Simulation summary

Task: estimate the r2SCAN+U result for NiPt3O6 [Cmmm].
Answer: crystal density 11.01 g/cm3 and energy relative to competing phases -21 meV per atom